DFT results

Formula	Space group	System	Functional	Remark	E_surf [J/m^2]	expt.
(100) In₅P₄As surface	I4̄m2	6.4 Å thick film	MACE-MPA-0+D3(BJ) (machine-learned potential)	-	0.76	-
titanium monosilicide (TiSi)	Cmmm	(100) face, 3.6 Å thick film	PET-OMAD-S (machine-learned potential)	-	1.61	-
(001) rock-salt calcia surface	-	11.9 Å thick film	rigid-ion Morse (force field)	-	0.81	CaO (Fm-3m): mean surface energy 1.31 J/m² (298 K, surface enthalpy)
(100) In₃Ga₂P₃As₂ surface	Imm2	4.1 Å thick film	RPBE	doubtful: it includes the strain energy of another functional's geometry	0.36	-